With DD-PBE0 on HSE06 geometries, we obtain for a nitrogen substitutional on oxygen complexed with a silicon substitutional on yttrium in cubic Y2O3 (charge +3, spin 1/2, on the Y site with 6 O at a mean 2.28 Å, about C1 symmetry, nucleus: Y with 6 O at 2.17 to 2.66 Å, 3.48 Å from the atom with the most spin) (remark: the isotropic part lacks core polarization) a ⁸⁹Y isotropic hyperfine coupling constant of -4.22 MHz and a ⁸⁹Y dipolar hyperfine coupling constant T (A∥ = A_iso + 2T) of -0.80 MHz.